Sn(NMe2)4 adsorbed on Ge(100)-(2×1), with one H on each dimer atom, undissociated, 0.78 molecules/nm² by r2SCAN+rVV10 (remark: at best metastable, as a reacted form is lower in r2SCAN+rVV10) → surface distortion energy 0.01 eV, energy cost of distorting the adsorbate from its free geometry to its adsorbed geometry 0.02 eV, interaction energy between the deformed adsorbate and the deformed surface -0.73 eV, nonlocal dispersion component of E_ads -0.57 eV